DFT results

The Fe_Co defect in Nb2CoSi2 in C2/m (on 1 of 6 sublattice sites) was studied in r2SCAN, where its lattice parameter along the a axis equals 9.684 Å, its lattice parameter b equals 3.668 Å, its c lattice constant equals 9.082 Å, its average distance from the dopant site to its 4 nearest neighbors equals 2.235 Å and its change in cell volume per atom equals 0.092 %.
Te substituting for S (next to 3 Hf and 3 Sc) in Sc3HfC2S2 in P3m1 (1 in 8) was studied in r2SCAN, where its lattice parameter along the a axis equals 3.450 Å, its c lattice constant equals 12.10 Å, its average distance from the dopant site to its 6 nearest neighbors equals 2.796 Å and its change in cell volume per atom equals 2.630 %.
Within r2SCAN, S substituting for P in MgPt5P in P4/mmm (1 in 4) is found to have a lattice parameter along the a axis of 3.916 Å, a c lattice constant of 6.957 Å, an average distance from the dopant site to its 8 nearest neighbors of 2.457 Å and a change in cell volume per atom of 0.307 %.
Within r2SCAN, the S_O defect (site 2 of 8) in W3AlO8 in P-1 (on 1 of 32 sublattice sites) is found to have a lattice parameter along the a axis of 4.861 Å, a lattice parameter b of 5.650 Å, a c lattice constant of 9.375 Å, an average distance from the dopant site to its 3 nearest neighbors of 2.279 Å and a change in cell volume per atom of 2.329 %.